Calculated properties

Bi2Sb2Se3 (space group R-3m, no. 166), (0001) slab by r²SCAN+rVV10 -> surface energy γ 0.19 J/m²
yttrium iron scandium oxide YFeSc2O6 (space group Pna21, no. 33) by PET-OMat, harmonic, on a structure that the potential relaxed and DFT didn't -> wavenumber of the lowest-lying q = 0 optical phonon computed with an ML potential (negative for an unstable mode) 70 cm-1, highest Γ-point phonon frequency without LO-TO splitting (machine-learning potential) 724 cm-1, lowest cell-doubling zone-boundary phonon frequency (MLIP, imaginary modes shown as negative) 47 cm-1, imaginary soft-mode frequency from an ML potential (most negative value, 0 if none) 0 cm-1, highest phonon frequency from a machine-learned interatomic potential 724 cm-1, ⟨ω_ph⟩ (ML potential) 336 cm-1